HSE06 on r²SCAN geometries predicts that an O atom (bonded to 1 In, 1 Ga and 2 Zn; 3.65 Å from the defect) at interstitial H (charge +1; as a hydroxyl; nearest metals Zn at 2.5 Å, Zn at 2.7 Å, Ga at 2.8 Å, In at 2.8 Å and In at 2.9 Å) in amorphous In-Ga-Zn-O (In:Ga:Zn = 2:2:1) (remark: such values missed their lab check; a learned potential made the glass) has a C_Q (e²qQ/h) of ¹⁷O of 2.20 MHz.
r2SCAN predicts that a Ga atom (with a share of the trapped electrons; neighbours O at 1.89, 1.90 and 1.96 Å; nearest metal In at 2.87 Å; 1.43 Å from the defect) at an O vacancy (charge 0; the missing O was bonded to 1 In, 1 Ga and 1 Zn; nearest metals Ga at 1.4 Å, In at 1.8 Å, Zn at 2.0 Å, In at 3.6 Å and In at 3.8 Å) in amorphous In-Ga-Zn-O (In:Ga:Zn = 2:1:1) (remark: a learned potential made the glass) has an excess s-electron population in the atomic sphere over that of the same atom in the absence of the defect of 0.09.
PBEsol predicts that randomly placed Al atoms on Ta sites in TaN [Fm-3m] (5.8 per 100 lattice sites, or 12% of the Ta sites) (remark: the perfect host distorts too) has a minimum interatomic distance r_min for Al-Al pairs of 2.87 Å, a smallest separation between any aluminum atom and its nearest tantalum neighbour of 3.00 Å, a smallest separation between any aluminum atom and its nearest nitrogen neighbour of 1.94 Å, a minimum interatomic distance r_min for Ta-Ta pairs of 2.74 Å, a smallest separation between any tantalum atom and its nearest nitrogen neighbour of 2.10 Å and a minimum interatomic distance r_min for N-N pairs of 2.70 Å.
collision-limit rate theory on r²SCAN-D4//ωB97X-D3(BJ) predicts that the gas-phase ligand exchange HfF4 + AlH3 → HfHF3 + AlH2F (remark: not checked against measurements; no saddle was found, and the real rate may be far lower; the pair may be trapped as a complex) has a log10 of an upper limit on the rate constant (cm³ molecule⁻¹ s⁻¹) at 100 °C in the high-pressure limit of -12.5, a log10 of an upper limit on the rate constant (cm³ molecule⁻¹ s⁻¹) at 200 °C in the high-pressure limit of -11.5, a log10 of an upper limit on the rate constant (cm³ molecule⁻¹ s⁻¹) at 300 °C in the high-pressure limit of -10.9 and a log10 of an upper limit on the rate constant (cm³ molecule⁻¹ s⁻¹) at 400 °C in the high-pressure limit of -10.5.